Formula  Symmetry  Functional  Net moment [μB per atom]
In$_{2}$Ca$_{2}$O$_{5}$  Pnma, no. 62  DFT-HSE06  0.00
ordered Hf$_{0.5}$Zr$_{0.5}$O$_{2}$  P2$_{1}$/c, no. 14  r²SCAN+rVV10  0.00
Sn$_{8}$MoMg$_{7}$Sb$_{16}$  P-4, no. 81  r²SCAN+rVV10  0.00
AlGa$_{2}$ScO$_{6}$  Pna2$_{1}$, no. 33  DFT-r2SCAN  0.00
Chevrel-phase MgMo3Se4  P-1  r²SCAN+rVV10  0.00
BiAgOs$_{2}$Hf$_{3}$  P4/nmm, no. 129  DFT-r2SCAN  0.00
BiInO3  P-3  vdW-DF3-opt2  0.00
Mo31SiO47N  P1  r²SCAN+U  0.04
InPt$_{2}$Sr$_{2}$  C2/c, no. 15  r²SCAN+rVV10  0.00
Pa$_{2}$Pt$_{2}$Y$_{2}$Ce$_{7}$O$_{24}$  Cm, no. 8  DFT-r2SCAN  0.00
TiO2-II  Pbcn  r²SCAN+U  0.00
PbSO$_{3}$F$_{4}$  P2$_{1}$3, no. 198  DFT-r2SCAN  0.00
Th$_{2}$SiC  P6$_{3}$/mmc, no. 194  DFT-r2SCAN  0.00
AlOsFeNb  F-43m, no. 216  r²SCANh  0.00
r-boron nitride  -  DFT-r2SCAN  0.00
As$_{2}$P$_{2}$S$_{7}$  P2$_{1}$/c, no. 14  r²SCAN+rVV10  0.00
Sr$_{2}$SbS$_{2}$  P4/nmm, no. 129  r²SCAN+rVV10  0.00
Al$_{28}$SiC$_{20}$  C2/m, no. 12  DFT-r2SCAN  0.00
Cs2S8O25  P-1  r²SCAN+rVV10  0.00
Mg3TeSe2  Cc  r²SCAN+rVV10  0.00
OsSbTe  P2$_{1}$/c, no. 14  r²SCAN+rVV10  0.00
AgAlP2S6  C2  r²SCAN+rVV10  0.00
LuCa$_{5}$Ge$_{3}$  Imm2, no. 44  DFT-PBEsol  0.00
NiCaSi$_{2}$O$_{6}$  C2/c, no. 15  r²SCAN+U  0.00
Ti$_{7}$ScNiLu$_{15}$O$_{40}$  P1, no. 1  DFT-r2SCAN  0.00
Sn$_{3}$O$_{2}$F$_{2}$  Fdd2, no. 43  r²SCAN+rVV10  0.00
GaTa$_{3}$Ge$_{5}$  C2, no. 5  DFT-r2SCAN  0.00
NbBa$_{3}$NaO$_{6}$  R-3c, no. 167  DFT-r2SCAN  0.00
Zn$_{4}$OsRu$_{3}$Ni$_{24}$  Amm2, no. 38  DFT-r2SCAN  0.53
Cs3YIr2Te6  C2/m  DFT-r2SCAN  0.00
SnNi  Cmcm, no. 63  DFT-r2SCAN  0.00
Ba$_{4}$Hf$_{3}$O$_{12}$  C2/m, no. 12  r²SCAN+rVV10  0.00